DFT results

[RPBE] hcp cobalt metal (P63/mmc), vacancy-assisted diffusion of substitutional Ag on Co sites, path: the lowest for long-range travel within one plane: activation energy for migration = 0.95 eV
[ωB97X-D3(BJ)] the product complex of the gas-phase ligand exchange AlH(CH3)2 + Si2H6 → AlH2(CH3) + CH3SiH2SiH3, singlet: entropy relative to the separated reactants at 298 K and 1 bar = -154.9 J/(mol K), length of the extra aluminum-silicon bond connecting the two reaction partners = 2.96 Å, Al-Si MBO (additional reactant–reactant bond) = 0.16, length of the extra aluminum-hydrogen bond connecting the two reaction partners = 1.91 Å, Al-H MBO (additional reactant–reactant bond) = 0.22, Hirshfeld partial charge summed over the first reactant's atoms = -0.01 e
[harmonic transition-state theory on r²SCAN+rVV10//rev-vdW-DF2] reaction Mo((CH3)3CN)2(N(CH3)2)2* → Mo((CH3)3CN)2(N(CH3)2)* + N(CH3)2* on Mo(110) precovered with 9.1 NH per nm², 1.75 nm² cell (remark: the same calculation in rev-vdW-DF2 missed its lab check on clean surfaces' barriers; the layer rearranges into a higher form than its reference, and a lower one may exist; may be too fast, as any rise to the separated fragments isn't counted): log10 of the reactive sticking coefficient at 300 °C, neglecting site blocking by the layer = -6.3
[optB88-vdW//rev-vdW-DF2] the reaction SiClF* → SiCl* + F* on Si-terminated CoSi2(111) (remark: the same calculation in rev-vdW-DF2 missed its lab check): E_a from the adsorbed reactant = 0.94 eV
[GGA-PBEsol] vacancy-compensated Y-doped Pca2₁ Hf0.5Zr0.5O2, Y on 6.25% of cation sites and vacancies on 1.56% of O sites, (001) film at +2% biaxial strain, one quasi-random Hf15Zr15Y2O63 cell, uniform polarization reversal through the tetragonal structure (remark: not checked against measurements; the tetragonal structure is no minimum here, so the path may pass by others): ΔE(reversed − initial), same dopant site occupancy = 13.4 meV per formula unit, P_sp (half the switching charge along c) = 42.7 μC cm⁻²
[TASK on r²SCAN geometries] Nb-substituted SnO2 (P42/mnm, 3.12% of the Sn sublattice, dopant concentration 8.6×10²⁰ cm⁻³), periodic array of neutral dopants, at the undoped r2SCAN lattice, no spin-orbit coupling (remark: not checked against measurements; dopant states pin the Fermi level, so the carrier count is an estimate): band velocity relative to the undoped band's (corrected for the array's band folding, conduction band, at the level that 0.5 electrons per dopant would reach) = 0.98, spectral weight kept by the unfolded band (conduction band, at the level that 0.5 electrons per dopant would reach) = 96 %, share of the band on Nb (conduction band, at the level that 0.5 electrons per dopant would reach) = 0.3 %, share of the band on the replaced atom before doping (conduction band, at the level that 0.5 electrons per dopant would reach) = 1.8 %
[optB88-vdW//rev-vdW-DF2] reaction Ti(N(CH3)2)2(NH3)* → Ti(HN(CH3)2)(N(CH3)2)(NH2)* on N/Ti-terminated TiN(100) (remark: this method puts whole depositions too far uphill): ΔE_rxn (species adsorbed separately) = -0.05 eV
[r²SCAN-D4//ωB97X-D3(BJ)] electron-impact ion-pair formation from gas-phase MoO2Cl2(OH2) giving MoOCl2(OH2)⁺ and O⁻ (remark: not checked against measurements): thermochemical onset at 0 K = 12.25 eV